Computed values

Q: What does optB88-vdW//rev-vdW-DF2 give for the elementary step HI_ad → H_ad + I_ad on the Rh(111) surface in the presence of 3.0 coadsorbed CH2CHCH2 per nm² (1.01 nm² cell) (remark: the same calculation in rev-vdW-DF2 missed its lab check on clean surfaces' barriers; any barrier to entering the layer is left out; the saddle is mainly another motion than the bond's breaking)?
A: The saddle-point energy with respect to the gaseous reactant is -0.55 eV.

Q: What does LAK on r2SCAN geometries give for an O atom (bonded to 1 In and 2 Ga; 3.34 Å from the defect) at an O vacancy (charge +2; the missing O was bonded to 2 Ga; nearest metals Ga at 1.9 Å, Ga at 2.7 Å, Ga at 2.8 Å, In at 2.8 Å and Ga at 3.1 Å) in indium gallium oxide (amorphous, 1 In per 2 Ga) (remark: such values missed their lab check; a learned potential made the glass; the sign means little, as η is near 1)?
A: The nuclear quadrupole coupling constant C_Q of ¹⁷O is 3.85 MHz.

Task: estimate the RPBE//rev-vdW-DF2 result for atomic oxygen adsorbed on ruthenium (10-15) with oxygen preadsorbed at 8.9 atoms/nm² (1.35 nm² cell) (remark: the same calculation in rev-vdW-DF2 missed its lab check on clean surfaces; the layer rearranges into a higher form than its reference, and a lower one may exist; the search may have missed a lower arrangement of the layer).
Answer: ΔE_form (ref. H2O(g) and H2(g)) 0.99 eV

Task: estimate the LC-ωPBE-D3(BJ)/SMD//B3LYP-D4 result for OH⁻-induced splitting of Si(OH)3-N(CH3)SiH3 (SiCN model cluster) at its Si–N bond under aqueous conditions (3 further explicit waters, etchant at 1 mol/L, associative path) (remark: this method missed its lab check; ωB97M-V's Si-N barriers are far below those from measured etch rates).
Answer: effective activation Gibbs energy at 25 °C (maximum rise above the lowest preceding minimum, reactants included) 62.8 kJ/mol and log10 of the Eyring rate constant per bond (s⁻¹) at 25 °C and 1 M etchant 1.8

Task: estimate the RPBE on rescaled PBEsol geometries result for the B step (close-packed, with a triangular microfacet) on the Ti-ended (111) surface of TiN in Fm-3m (unreconstructed, one layer high, from the vicinal (553) surface with terraces 11.2 Å wide, lowest-energy edge termination in PBEsol at midway chemical potentials, whose least coordinated atom is Ti with 3 neighbours, with 0.67 more N atoms per period than the crystal and its terraces would have) (remark: such dipoles came out smaller than the few measured ones).
Answer: step-induced dipole moment μ per edge repeat (μ > 0 lowers the work function) 0.410 D

Q: What does r2SCAN+rVV10 give for zb-ZnO:Zr with Zr on 4.17% of cation sites and compensating cation vacancies on 4.17% (stress-free, one quasi-random Zn44Zr2O48 cell) (remark: not checked against measurements)?
A: The total energy difference with respect to the wurtzite phase is 1.4 meV per formula unit.

Q: What does LAK on r2SCAN geometries give for a Ga atom (bonded to 5 O at 1.85 to 2.09 Å) in amorphous multicomponent oxide with In, Ga and Zn cations in a mole ratio of 2:3:1 (defect-free, quenched sample 7) (remark: such values missed their lab check; a learned potential made the glass)?
A: The C_Q (e²qQ/h) of ⁷¹Ga is -22.2 MHz.

Task: estimate the DFT-r2SCAN result for the recoil ejection of Cl from the surface of initially clean GaAs(110) with 1.5 Cl atoms added per nm² (kick along the outward normal to the Cl atom, which has 1 Cl-Ga bond to the surface and is outermost, 1.35 nm² cell at 0 K).
Answer: initial length of the Cl–Ga bond to the surface 2.18 Å, q_Bader of the kicked Cl (before the kick) -0.61 e and pre-recoil average Bader net charge of the gallium atoms bonded to it 0.93 e

Q: What does HSE06 on r2SCAN+rVV10 geometries give for NdAlO3 with the perovskite structure (stress-free, space group R-3c) (remark: not checked against measurements; 4f levels left out)?
A: The calculated band gap E_g is 5.61 eV.

Q: What does r2SCAN ΔSCF on HSE06 geometries give for an Al atom (bonded to 1 H at 1.69 Å and 4 O at 1.82 to 1.92 Å; bonded to the added H; 0.3 Å into the amorphous Al2O3 from the interface) at an O vacancy with added 2 H (charge +2; 1.8 Å into the amorphous Al2O3 from the interface) in a stack of amorphous Al2O3 on amorphous SiO2 (remark: atoms' shifts narrowly missed their lab check; one small model of the interface; includes a wider rearrangement of the stack; the frozen core made Al's shifts 12% off in test molecules)?
A: The change in the same atom's Al 2p binding energy on introducing the defect is 1.59 eV.

Task: estimate the DD-PBE0 on HSE06 geometries result for Ir_In in bixbyite diindium trioxide (charge +1, spin 1/2, on the In site with 6 O at a mean 2.18 Å, about Ci symmetry, nucleus: In with 6 O at 2.11 to 2.29 Å, 3.35 Å from the atom with the most spin, mean of 2 alike).
Answer: ∫(ρ↑ − ρ↓) dV over the atom's Voronoi cell 0.011 electrons

Task: estimate the rev-vdW-DF2 result for the band of the antisymmetric deformation of CH3 bonded to Si (6 modes per cell) at the reacting site after the step O-H* + SiMe3(NMe2) → O-SiMe3* + HNMe2 on α-quartz SiO2(0001) with 9.7 geminal silanols per nm² (1.4 nm² cell) (remark: not checked against measurements; the product may have lower forms).
Answer: IR intensity per cell with the field normal to the surface 7.4 km/mol

Q: What does RPBE//r2SCAN+rVV10 give for the reaction Ga(HCOO)3* → Ga vacancy + Ga(HCOO)3(g) at a top Ga atom (originally bonded to 6 F) on GaF3 (01-12) facet at its site of sixfold coordination (2.01 nm² cell) (remark: not checked against measurements; a state may be metastable)?
A: The desorption energy of the etching product is 1.45 eV.

Q: What does HSE06 on r2SCAN+rVV10 geometries give for polar orthorhombic (Pca21) Hf0.5Zr0.5O2 ((101) film at +1% biaxial strain, one quasi-random Hf16Zr16O64 cell, lowest unconstrained path found for polarization reversal in 32 formula units) (remark: not checked against measurements; its saddle is one of uniform reversal)?
A: The switching barrier E_b is 54.5 meV per formula unit.

Task: estimate the r2SCAN+rVV10//rev-vdW-DF2 result for the elementary step NiCl2* → NiCl* + Cl* on NiAl(110) (Al/Ni termination) precovered with 7.5 Cl nm⁻² (0.94 nm² cell) (remark: the same calculation in rev-vdW-DF2 missed its lab check on clean surfaces' barriers; an adsorbed state may be short-lived; the saddle has no imaginary mode on a rigid slab; the layer rearranges into a higher form than its reference, and a lower one may exist).
Answer: activation barrier relative to the adsorbed reactant 0.44 eV

Task: estimate the r2SCAN+rVV10 result for the etch step (*NH)(*O)SiF2 + HF(g) + H2O(g) → (*NH)SiF3 + *OH + H2O(g) (HF breaking the Si-O back bond, with H2O as the proton's relay; once the site has reacted with 1 HF) on amorphous Si2N2O with 1.7 NH2, 3.4 OH and 3.4 NH per nm² (at the Si that starts bonded to F at 1.58, F at 1.60, O at 1.62 and N at 1.68 Å, whose 1.62 Å bond breaks, 1.18 nm² cell) (remark: one patch of a glass that a learned potential made; one site of one small amorphous model; the surface is metastable, as it has a lower form).
Answer: zero-point energy correction to the co-adsorption energy of the two reactant molecules 0.13 eV

Q: What does DFT-PBEsol give for a cluster of 6 Nb atoms on the bare MgO(100) surface (unreacted with the surface) (remark: the same calculation in r2SCAN+rVV10 missed its lab check; the program warned about an electronic state)?
A: The E(heaped or upright) − E(flat-lying) is -1.28 eV.

Q: What does rev-vdW-DF2 give for SiHCl3 adsorbed on Si-terminated Mo3Si(110) precovered with 14.8 F per nm² (1.35 nm² cell) (remark: the surface itself rearranges; the layer rearranges into a lower form than its reference; may include a further rebuilding of the surface)?
A: The net Bader charge of the adsorbate is 0.03 e, the adsorption-induced work function change is -0.21 eV and the harmonic ν_max of the adsorbate is 2236 cm^-1.

Task: estimate the harmonic transition-state theory on rev-vdW-DF2 result for SiCl4(ads) → SiCl3(ads) + Cl(ads) on Si-terminated CoSi2(111), acac-precovered at 3.4 nm⁻² (1.49 nm² cell, acac: acetylacetonate) (remark: this method missed its lab check on clean surfaces' barriers; the surface itself rearranges; the layer rearranges into a lower form than its reference; the layer has a lower arrangement that the search missed; the barrier may be too high, as the path starts above the reactants' lowest state; counts from the reactant's rearranged layer; the top may be too high, as its layer is in a higher form than the reactant's; the barrier may be too low, as DFT didn't follow the whole path; may be too fast, as any rise to the separated fragments isn't counted).
Answer: lg(k_fwd/s⁻¹) at 200 °C 1.4, lg(k_fwd/s⁻¹) at 300 °C 3.5 and lg(k_fwd/s⁻¹) at 400 °C 5.0

Task: estimate the LAK on r2SCAN geometries result for a Zn atom (bonded to 4 O at 1.95 to 2.02 Å) in amorphous Ga-Zn oxide (Ga:Zn = 5:1) (defect-free, quenched sample 8) (remark: such values missed their lab check; a learned potential made the glass).
Answer: electric quadrupole interaction constant C_Q(⁶⁷Zn) -9.3 MHz

Task: estimate the optB88-vdW//rev-vdW-DF2 result for the reaction 5 Mo(CO)6(g) + 6 SiH3Cl(g) → Mo5Si3(s) + 3 SiCl2(g) + 30 CO(g) + 9 H2(g) (remark: this method missed its lab check, putting depositions too far uphill).
Answer: reaction energy without zero-point or thermal corrections 26.28 eV, ΔG_rxn (200 °C, each gas at 1 bar) 3.86 eV, ΔG_rxn (300 °C, each gas at 1 bar) -0.38 eV and ΔG_rxn (400 °C, each gas at 1 bar) -4.58 eV

Q: What does rev-vdW-DF2 give for Al(CH3CH(CH2)CH3)2Cl* on D0₂₃-ZrAl3(110) (Al-terminated) (remark: some starts fell apart, so it may be short-lived)?
A: The shortest bond from adsorbate Al to surface Al is 2.69 Å, the shortest interfacial Al–Zr bond, adsorbate Al to surface Zr is 2.97 Å, the shortest interfacial C–Al bond, adsorbate C to surface Al is 2.25 Å, the shortest interfacial Cl–Al bond, adsorbate Cl to surface Al is 2.37 Å, the r_max(Al–C), adsorbate-internal bonds is 2.23 Å and the max. C-C bond length (adsorbate) is 1.55 Å.

Q: What does DFT-HSE06 give for Ir_Hf in CdI2-type hafnium(IV) sulfide (with the pure elements as reservoirs) (remark: a hybrid suits this metal reservoir poorly; not checked against measurements)?
A: The defect formation energy with E_F halfway between the VBM and CBM is 4.45 eV, the most stable charge state with the Fermi level at midgap is -1 e, the formation energy (charge 0, Fermi level at VBM) is 5.20 eV and the formation energy (charge -1, Fermi level at VBM) is 5.38 eV.

Q: What does DFT-r2SCAN give for Pt_i in tausonite (strontium titanium trioxide)?
A: The nearest-neighbour Pt–O distance, charge state +4 is 1.95 Å, the nearest-neighbour Pt–O distance, charge state +3 is 1.93 Å and the nearest-neighbour Pt–O distance, charge state +1 is 2.07 Å.

Q: What does DFT-r2SCAN give for an additional molybdenum atom in the amorphous ZrO2 matrix (charge 0, mean over cells) (remark: not checked against measurements; a learned potential made the glass; an electronic state is unsure)?
A: The migration energy barrier to a distance of 10 Å, referenced to the lowest site is 3.34 eV.

Task: estimate the RPBE//rev-vdW-DF2 result for COOH* on C6H6-precovered Mo(321), 1.2 C6H6 nm⁻² (1.67 nm² cell) (remark: the same calculation in rev-vdW-DF2 missed its lab check on clean surfaces).
Answer: energy of formation from H2O(g), CH4(g) and H2(g) 1.30 eV

Q: What does HSE06-D3(BJ)//r2SCAN+rVV10 give for the ligand transfer F* + SiCl4 → Cl* + SiFCl3, which hands Cl to a top In atom (originally bonded to 6 F) on InF3 (01-12) (1.17 nm² cell) (remark: not checked against measurements)?
A: The energy of the most stable bound state found, relative to the separated reactants is -1.31 eV and the ΔE_rxn from the most strongly bound state found to the separated products is 0.44 eV.

Q: What does r2SCAN+rVV10//rev-vdW-DF2 give for the AlH(CH3)2I* → AlH(CH3)2* + I* step on the (101) face of Al/Cu-terminated θ-CuAl2 (remark: the same calculation in rev-vdW-DF2 missed its lab check; a bond is so stretched that an adsorbate may be little more than its pieces; the barrier may be far too high, as the path may not begin at the reactant's lowest pose)?
A: The activation barrier relative to the adsorbed reactant is 0.56 eV.

Q: What does LDA on r2SCAN+rVV10 geometries give for an unsupported 5-cation-layer HfO2 (111) slab cleaved from the monoclinic P21/c phase (with 3 HCl taken up on each face per 49 Å² cell) (remark: not checked against measurements)?
A: The E_surf (mean of both faces, relative to the crystal and free HCl at 0 K) is -0.15 J m-2 and the energy with respect to the bulk monoclinic (P21/c) phase and isolated HCl at 0 K is -45.2 meV per cation.

Task: estimate the LAK on r2SCAN geometries result for 4H-SiC (P63mc) with Se on 1.56% of the C sites (7.6×10²⁰ cm⁻³) (periodic array of neutral dopants, site beside 4 Si (hexagonal), at the undoped r2SCAN lattice, site symmetry m, no spin-orbit coupling) (remark: not checked against measurements; another form is close in energy, and other methods may prefer it).
Answer: doping-induced valence band edge shift (aligned at the host cores) 0.004 eV, VBM spectral weight 94 %, Se contribution to the valence band maximum 3.2 %, CBM shift upon doping, with host-core alignment -0.045 eV, Bloch character retained by the conduction band edge 75 % and projection of the CBM state onto Se 1.7 %

Q: What does ωB97M-V/C-PCM//B3LYP-D4 give for the aqueous cleavage of the Ge-N bond of GeF3-NHGe(OH)3 (a cluster model of the oxidised surface of a nitride of Ge) by acid hydrolysis with H3O⁺ (3 further explicit waters, etchant at 1 mol/L, associative path) (remark: this method missed its lab check; in ωB97M-V/SMD it lies below a neighboring minimum, so is no barrier from that side; probably too high, as the hydronium must stay beside the bond)?
A: The ΔG of TS1 for Ge-O bond formation at 25 °C with respect to the separate reactants is 40.8 kJ/mol and the G(TS3, H transfer) − G(isolated reactants) at 25 °C is 18.9 kJ/mol.

Q: What does TASK on r2SCAN geometries give for GaN (hexagonal, P63mc) with 6.25% Al occupancy on the Ga site (2.7×10²¹ cm⁻³) (periodic array of neutral dopants, at the undoped r2SCAN lattice, no spin-orbit coupling) (remark: not checked against measurements)?
A: The doping-induced valence band edge shift (aligned at the host cores) is -0.043 eV, the VBM spectral weight is 97 %, the Al contribution to the valence band maximum is 0.4 %, the CBM shift upon doping, with host-core alignment is 0.068 eV, the Bloch character retained by the conduction band edge is 99 % and the projection of the CBM state onto Al is 0.9 %.